First-principles data

When Ga substituting for Au (6-fold site) in Au7InSn2Sb2 (No. 69) (substituted fraction x = 1/14) is calculated with r2SCAN (remark: doubtful), the substitution energy is 0.18 eV.